DFT results

Formula  Space group  System  Theory  Remark  Result  experimental value
Tb2Si2O7  P-1  (001) surface, ending in O over 2 O, from the bulk band edges  DFT-r2SCAN  4f levels left out  conduction band minimum below the vacuum level 1.20 eV  -
hexagonal AgSrP  P6<sub>3</sub>/mmc  interstitial Ag, in the growth that favours it most  r2SCAN with HSE06 band edges  further charges may be stable  formation energy with the Fermi level at midgap 2.46 eV  -
Sr2HfGeO6  P4/mmm  (001) surface, ending in SrO over GeO2, from the bulk band edges  DFT-r2SCAN  -  valence band maximum below the vacuum level 3.98 eV  -
cubic RhYb  Pm-3m  (110)-oriented surface, RhYb-terminated, with RhYb beneath  DFT-r2SCAN  -  scalar surface stress ½ Tr f (positive if tensile) 1.7 N/m  -
trigonal SiC  P3m1  -  DFT-r2SCAN  -  formation enthalpy -0.30 eV per atom  SiC (phase not stated): formation enthalpy -65.3 kJ/mol, or -0.338 eV/atom (298 K)
rhombohedral GaInZnO<sub>4</sub>  R3m  Sc incorporated on the Ga sublattice, in the growth that favours it most  r2SCAN with HSE06 band edges  -  defect formation energy at the valence band maximum (q = 0) 0.42 eV  -
monoclinic Hg<sub>6</sub>Si<sub>2</sub>O<sub>7</sub>  C2/m  N incorporated on the O sublattice, site 4i at 0.19 0 0.88, in equilibrium with the phases into which the crystal would decompose  r2SCAN with HSE06 band edges  -  defect formation energy at the valence band maximum (q = 0) 4.35 eV; defect formation energy at the valence band maximum (q = -1) 5.27 eV  -
zircon-type HfSiO<sub>4</sub>  -  B–La complex (B<sub>Si</sub>–La<sub>Hf</sub>)  DFT-HSE06  the host may rearrange around B_Si–La_Hf(+1)  transition level ε(+/0) measured from the VBM 0.22 eV; donor ionization energy (+/0) 7.02 eV  -
rutile SnO<sub>2</sub>  -  Pd incorporated on the Sn sublattice  r2SCAN with HSE06 band edges  further charges may be stable  transition level ε(+/0) measured from the VBM 0.74 eV; donor ionization energy (+/0) 2.10 eV  -
Fe<sub>1.5</sub>Cr<sub>0.5</sub>B  I4/mcm  randomly substituted solid solution  DFT-r2SCAN  The cell didn't keep the structure that is given, since the atoms of one kind of site moved 0.09 Å together, so its values are those of a distorted form  average volume per atom 9.2 Å³/atom  -
barium hexafluorostannate (BaSnF6)  No. 148  Ni on the Sn site, in the growth that favours it most  r2SCAN with HSE06 band edges  -  formation energy with the Fermi level at midgap 0.27 eV  -
c-In<sub>2</sub>O<sub>3</sub>  -  Ti–Zn complex (Ti<sub>In</sub>–Zn<sub>In</sub>)  DFT-HSE06  -  pairing energy for Ti<sub>In</sub><sup>+</sup> + Zn<sub>In</sub><sup>0</sup> -> (Ti<sub>In</sub>–Zn<sub>In</sub>)<sup>+</sup> (positive means attraction) 0.27 eV; pairing energy for Ti<sub>In</sub><sup>+</sup> + Zn<sub>In</sub><sup>-</sup> -> (Ti<sub>In</sub>–Zn<sub>In</sub>)<sup>0</sup> (positive means attraction) 0.50 eV  -
trigonal SnTi<sub>2</sub>O<sub>6</sub>  P-31m  Cl incorporated on the O sublattice  DFT-HSE06  -  transition level ε(+/0) measured from the VBM 3.47 eV; donor ionization energy (+/0) 0.00 eV  -
trigonal Co<sub>3</sub>Sr<sub>2</sub>  P-3m1  -  r2SCAN+rVV10  -  energy per unit area required to peel a layer from the bulk 54.8 meV/Å^2; layer exfoliation energy (ΔE<sub>exf</sub>) 156 meV/atom; monolayer DOS at E<sub>F</sub> 0.63 per eV per atom; work function W of the 2D sheet 2.95 eV; net magnetisation M of the isolated layer 5.02 μB per formula unit  -
rhombohedral Sb<sub>3</sub>Se<sub>4</sub>  R-3m  (01-12)-oriented surface, Se-terminated, with Se and Sb beneath  r2SCAN+rVV10  -  surface energy σ 0.29 J/m²  -
RbNa2NiO2  I4/mmm  (100) surface, ending in RbNa2NiO2 over RbNa2NiO2  DFT-r2SCAN  -  filled surface-state level above E<sub>v</sub> 0.23 eV; scalar surface stress ½ Tr f (positive if tensile) 0.8 N/m  -
4H-RhBaO<sub>3</sub>  P6<sub>3</sub>/mmc  (0001)-oriented surface, BaO<sub>3</sub>-terminated, with Rh beneath  DFT-r2SCAN  -  work function 4.18 eV  -
monoclinic AgCaBa  P2<sub>1</sub>/c  (001)-oriented surface, Ca-terminated, with Ba beneath  DFT-r2SCAN  -  surface energy σ 0.55 J/m²  -
wadeite (ZrK<sub>2</sub>Si<sub>3</sub>O<sub>9</sub>)  -  Si-on-Zr antisite  r2SCAN with HSE06 band edges  -  emission FWHM at 300 K for electron capture in charge state +1 0.95 eV  -
tetragonal RuNb<sub>8</sub>  I4/mmm  (110)-oriented surface, Nb<sub>2</sub>Ru-terminated, with 3 Nb beneath and, on the other side, terminated by 3 Nb, with 3 Nb beneath  DFT-r2SCAN  -  mean E<sub>surf</sub> 2.34 J/m²; mean tensile surface stress averaged over in-plane directions 3.2 N/m  -
orthorhombic PbIBr  Pnma  La incorporated on the Pb sublattice  r2SCAN+rVV10 with HSE06 band edges  further charges may be stable  number of unpaired spins in charge state +1 0.00; number of unpaired spins in charge state 0 1  -
orthorhombic InPd<sub>3</sub>Ba<sub>3</sub>  Cmcm  (010)-oriented surface, terminated by 2 Ba, with Pd beneath  DFT-r2SCAN  -  scalar surface stress ½ Tr f (positive if tensile) 0.9 N/m  -
rock-salt MgSe  -  Fe incorporated on the Mg sublattice  r2SCAN with HSE06 band edges  -  transition level ε(+/0) measured from the VBM 0.87 eV; donor ionization energy (+/0) 1.78 eV; acceptor ionization energy (0/-) 2.62 eV; transition level ε(0/-) measured down from the CBM 0.03 eV  -
Si  -  migration of the Cu interstitial, +1 charge state  DFT-r2SCAN  -  3D migration barrier 0.07 eV  -
marcasite FeS<sub>2</sub>  Pnnm  Se incorporated on the S sublattice, in the growth that favours it most  r2SCAN with HSE06 band edges  -  defect formation energy at the valence band maximum (q = 0) 0.25 eV  -
low-temperature monoclinic BiPO<sub>4</sub>  -  Mg incorporated on the Bi sublattice  r2SCAN with HSE06 band edges  further charges may be stable  number of unpaired spins in charge state 0 1; number of unpaired spins in charge state -1 0.00  -
chalcopyrite AlCuTe<sub>2</sub>  -  (102)-oriented surface, AlCuTe2-terminated, with AlCuTe2 beneath, from the bulk band edges  DFT-HSE06  -  valence band maximum below the vacuum level 5.39 eV  -
GaAs  F-43m  Mn migration by the interstitial mechanism, zinc-blende, charge +1, unpaired electrons: 4  DFT-r2SCAN  -  3D migration barrier 0.32 eV  -
monoclinic Zn<sub>13</sub>Rh  C2/m  (110)-oriented surface, terminated by 2 Zn, with Zn beneath  DFT-r2SCAN  -  scalar surface stress ½ Tr f (positive if tensile) 2.1 N/m  -
monoclinic Sb<sub>2</sub>S<sub>3</sub>  C2/m  Mg incorporated on the Sb sublattice, site 4i at 0.25 0 0.68  DD-RSH-CAM  further charges may be stable  transition level ε(+/-) measured from the VBM 0.21 eV; transition level ε(+/-) measured down from the CBM 1.63 eV  -
cubic Bi<sub>4</sub>Au<sub>3</sub>Sm<sub>3</sub>  I-43d  Au-on-Sm antisite, in the growth that favours it most  r2SCAN+rVV10 with HSE06 band edges  further charges may be stable  defect formation energy at the valence band maximum (q = 0) 2.39 eV; defect formation energy at the valence band maximum (q = -1) 2.40 eV; defect formation energy at the valence band maximum (q = -2) 2.44 eV; defect formation energy at the valence band maximum (q = -3) 4.01 eV  -
SrSnS3  Pnma  Sn on S's site, site 4c at 0.47 0.25 0.1, in the growth that favours it most  r2SCAN with HSE06 band edges  further charges may be stable  formation energy with the Fermi level at midgap 2.32 eV  -